{"compound": "Sr3SeTe2", "space_group": "Immm", "method": "r²SCAN", "static relative permittivity": 11.1}
{"compound": "ordered Sr0.5Ca0.5N2", "space_group": "C2", "system": "+1% uniaxial strain along [010]", "method": "HSE06", "volume [Å3/atom]": 14.3}